Simulation summary

- Mn2Fe3Ni2 (I4mm), -2% biaxial strain in the (110) plane: MEAM (force field) E_strain 4.468 meV/atom, mean in-plane stress (negative in compression) -3.251 GPa
- orthorhombic AuZnRbTe2 (#67), (010)-plane biaxial strain: +2.4%, cell clamped out of plane: PBEsol calculated direct gap E_g,dir 1.556 eV
- tetragonal Co5V4Sb5 (#82), under biaxial strain of +1% in the (100) plane: r2SCAN (remark: doubtful) directionally averaged hole effective mass (harmonic mean) 1.585 m₀
- trigonal Mo2NbS4Se2 (#156): r2SCAN+D3(BJ) enthalpy of formation -0.97 eV/atom
- trigonal InGeP (#156): r2SCAN+D3(BJ) (remark: doubtful: it includes the strain energy of another functional's geometry) ΔE relative to P63mc -42.87 meV/atom
- trigonal BiMgTlI6 (#149): PBEsol K_0 15 GPa
- orthorhombic Al5CdIr6 (#65): PBEsol atomic volume 13.9 A^3/atom
- orthorhombic In2AlPdRh2Zr3 (#38): HSE06 calculated band gap 0.00 eV
- orthorhombic PdNi5Ge3 (#38): SCAN+rVV10 (remark: doubtful: it includes the strain energy of another functional's geometry) enthalpy of formation -0.38 eV/atom
- trigonal VLiNaF6 (#149): r2SCAN enthalpy of formation -3.14 eV/atom
- tetragonal VNa2AgSe4 (#121), in the KNa2VSe4 lattice: HSE06 calculated band gap 1.26 eV
- tetragonal Zn8La2SrBa5 (#139): PET-MAD-S 1.6 (machine-learned potential) atomic volume 31.1 A^3/atom
- tetragonal Rb2Cd2PBi (#99): LDA calculated band gap 0.00 eV
- rhombohedral Ga2Mg3O6 (#160): r2SCAN average electron effective mass 0.31 m₀
- AgNbN2 (R-3m): HSE06 atomic volume 13.4 A^3/atom
- orthorhombic NiRbCsF5 (#44): r2SCAN net magnetization 0.12 μB/atom
- tetragonal InSc2YN (#123): PBEsol enthalpy of formation -1.18 eV/atom
- trigonal Mn6CN2 (#162): LDA (remark: doubtful: it relaxed to a cell whose proportions differ from the given one's by over 8%) K_0 360 GPa
- orthorhombic Ni3CuAg6Ru6 (#42), applied [001]–[100] shear of +6.75%: PET-OMat-S (machine-learned potential) E_strain 8.525 meV/atom, shear component of the stress tensor 2.724 GPa
- tetragonal Pb4GeTe5 (#79): HSE06 calculated direct gap E_g,dir 1.299 eV
- tetragonal SnIr6Hf (#123): LDA (remark: doubtful: it includes the strain energy of another functional's geometry) enthalpy of formation -0.38 eV/atom
- hexagonal Ti2MgB6 (#191): PBEsol atomic volume 8.7 A^3/atom
- monoclinic Ca2Ge4Se3S3 (#10): HSE06 calculated direct gap E_g,dir 1.225 eV, directionally averaged hole effective mass (harmonic mean) 0.230 m₀
- tetragonal PdIr3Ce2Si4 (#115): PBEsol atomic volume 16.8 A^3/atom
- Li2Ga2O3Te (C2): SevenNet-0 (machine-learned potential) enthalpy of formation -1.57 eV/atom
- monoclinic BiAu3S4 (#12): r2SCAN enthalpy of formation -0.09 eV/atom
- rhombohedral Ga3B4N4P3 (#160), pressurized to 3 GPa: r2SCAN+rVV10 atomic volume 11.0 A^3/atom
- MgTiN2 (P3m1): TASK (remark: doubtful) average electron effective mass 1.37 m₀
- tetragonal Sn3Cu3Ag (#107): MACE-MPA-0 (machine-learned potential) min. optical phonon freq. at Γ (imag. as negative) 28.09 1/cm
- trigonal ZnCdMg2S4 (#156), P3m1 atomic arrangement with 40% mixed pairs: PBEsol total energy with respect to the P3m1 configuration with 20% unlike-atom pairs 0.719 meV/atom
- tetragonal MnPb4Se4Te (#82): HSE06 net magnetization 0.50 μB/atom
- trigonal In2AgAu (#156): r2SCAN atomic volume 21.6 A^3/atom